Computed values

Q: What does DFT-r2SCAN give for Sc5NiRh4 (P4/mmm)?
A: The g(EF) is 0.44 per eV per atom.

Q: What does DFT-r2SCAN give for LaMgIrO6 (P312)?
A: The magnetic polarization J is 0.19 T and the spin polarization at the Fermi level is 100 %.